DFT results

compound	symmetry	theory	remark	MnAu8Cu2–MnAg8Cu2 mixing energy (C2/m endmembers as reference) [meV/atom]
Cu2Au4Ag4Mn	#8	LDA	doubtful: it includes the strain energy of another functional's geometry	-30.10